{"compound": "monoclinic Pd3Cu4Au2", "space_group": "C2/m, monoclinic", "method": "r2SCAN", "Pd 4d contribution to N(EF) in states per eV per Pd atom": 0.25, "Cu 3d contribution to N(EF) in states per eV per Cu atom": 0.097, "Au 5d contribution to N(EF) in states per eV per Au atom": 0.056}
{"compound": "Cu3CrS4", "space_group": "P-43m", "method": "r2SCAN", "Cu 3d contribution to N(EF) in states per eV per Cu atom": 0.17, "Cr 3d contribution to N(EF) in states per eV per Cr atom": 0.99, "S 3p contribution to N(EF) in states per eV per S atom": 0.18}
{"compound": "orthorhombic Ti2Ni3Si4", "space_group": "Cmce, orthorhombic", "method": "r2SCAN", "Ti 3d contribution to N(EF) in states per eV per Ti atom": 0.91, "Ni 3d contribution to N(EF) in states per eV per Ni atom": 0.37, "Si 3p contribution to N(EF) in states per eV per Si atom": 0.14}
{"compound": "tetragonal Ag2MgSbS4", "space_group": "I-4, tetragonal", "method": "r2SCAN+rVV10", "Ag 4d contribution to N(EF) in states per eV per Ag atom": 0.073, "Sb 5s contribution to N(EF) in states per eV per Sb atom": 0.43, "Sb 5p contribution to N(EF) in states per eV per Sb atom": 0.007, "S 3p contribution to N(EF) in states per eV per S atom": 0.35}